Crystal	System	Method	Remark	Result
OH-terminated amorphous SiO2 (4.1 OH nm⁻²)	band of the Si-H stretch of SiH bonded to Cl and two O (one mode per cell) at the reacting site after the step O-SiHCl2* + H2O → O-SiHCl(OH)* + HCl (earlier: SiHCl3 binds at O-H and loses Cl as HCl), 1.5 nm² cell	DFT-PBEsol	one small patch, and a learned potential made the glass; the product may have lower forms	average length of the bonds undergoing the stretching vibration 1.479 angstrom
silicon (100)-(2×1) surface with one NH2 group and one hydrogen atom per dimer and the groups lined up on one side of the row	band of the antisymmetric Si-C stretch of CH3 bonded to Si (mixed with the rock of CH3 bonded to Si; 2 modes per cell) at the reacting site after the step N-H* + SiMe3(NMe2) → N-SiMe3* + HNMe2, 1.2 nm² cell	r²SCAN+rVV10	the product may have lower forms	average length of the bonds undergoing the stretching vibration 1.870 angstrom; axial component of the bond's Cartesian interatomic force constant 14.6 eV/Å²; assigned motion's contribution to the vibrational band 51 %